CuNbF6 (space group No. 163) was studied in r2SCAN, where its Nb quadrupolar coupling magnitude equals 2.45 MHz, its max. NQR freq. (Nb) equals 0.408 MHz, its fluorine electric field gradient (Vzz) equals 5.83 ×10²¹ V/m² and its (Vxx − Vyy)/Vzz at the F site equals 0.24.